Computed values

Calculations on orthorhombic Ta2O5 in Pmmn (+2.25% biaxial strain parallel to (001)) with DFT-PBE (remark: doubtful: it includes the strain energy of another functional's geometry) yield a strain energy per atom of -11.76 meV per atom.
Calculations on tetragonal MnHgS2 in P-4m2 with DFT-PBE (remark: not the ground state) yield a computed band gap of 0.00 eV.
Calculations on Ti3InN4 in Pm-3m with DFT (LDA) (remark: doubtful) yield a Voigt–Reuss–Hill shear modulus of 151.1 GPa.
Calculations on orthorhombic ordered LiCl0.75Br0.25 in Cmmm (uniaxially strained by -3% along [100], zero transverse strain) with DFT-PBE yield a lowest optical-branch frequency at the BZ center (negative for an imaginary mode) of 92.55 cm⁻¹.
Calculations on NaCO2 in P21/c (-0.5% uniaxial strain along [010]) with PET-OMAD-S (machine-learned potential) yield a strain energy per atom of 0.078 meV per atom and a stress along the uniaxial loading direction (positive for tension) of -0.417 GPa.
With DFT-PBE, we obtain for tetragonal PrMn9In2 in P4/mbm (remark: 4f levels left out) a computed band gap on the k-point mesh, which may exceed the true gap (0 if below 0.1 eV) of 0.00 eV.
Calculations on monoclinic PtNi3Si4 in Pm with DFT (LDA) yield a cell volume per atom of 12.3 Å³ per atom.
With rev-vdW-DF2, we obtain for Pb6PAs3 in R-3m (+1% biaxial strain in the (0001) plane) a strain energy per atom of 0.743 meV per atom and a half-trace of the in-plane stress tensor (compression negative) of 0.340 GPa.
With DFT-PBE, we obtain for monoclinic NiCu in C2/m a cell volume per atom of 11.4 Å³ per atom.
Calculations on orthorhombic In2GaTe2Se in Immm (uniaxial strain ε = +1.5% along [010]) with DFT-r2SCAN yield a N(E) within ~0.2 eV of EF of 0.338 states/eV per atom, a strain energy per atom of 1.122 meV per atom and a stress along the uniaxial loading direction (positive for tension) of 0.885 GPa.
Calculations on monoclinic ordered Ge0.75Si0.25O2 in P2 (uniaxially strained by +4.5% along [100], zero transverse strain) with HSE06@PBE yield a computed band gap of 3.38 eV.
Calculations on GeSi5C6 in P3m1 (on the lattice of SnSi5C6) with DFT-PBEsol yield a conduction-band effective mass of 0.44 m0.
With PBE+SOC, we obtain for monoclinic InB5P6 in Cm a N(E) within ~0.4 eV of EF of 0.098 states/eV per atom.
Calculations on B2 PtAl with DFT-PBEsol yield a N(E) within ~0.2 eV of EF of 0.335 states/eV per atom, an average Fermi velocity of 9.368 10⁵ m/s and an energy per atom referenced to the P213 structure of 112.3 meV per atom.
Calculations on trigonal CaZn2O3 in P3m1 with SevenNet-0 (machine-learned potential) yield a Voigt–Reuss–Hill shear modulus of 18.69 GPa, a VRH Young's modulus of 52.74 GPa, a c11 of 136.8 GPa, a c12 of 81.78 GPa, a c13 of 76.13 GPa and a c33 of 141.9 GPa.
With AM05, we obtain for NiPd in C2/m a N(E) within ~0.2 eV of EF of 1.650 states/eV per atom, an average Fermi velocity of 2.234 10⁵ m/s, a spin polarization near the Fermi level of -79.13 % and a maximum local spin moment of 0.811 μ_B.